Within RPBE, zirconium at the Σ3 (111)[1-10] symmetric tilt grain boundary in fcc copper (areal solute density 1/0.66 nm⁻²) (remark: the same calculation in r2SCAN missed its lab check) is found to have a segregation energy at the most stable site, relative to a substitutional site in bulk Cu (negative = favorable segregation) of 0.03 eV.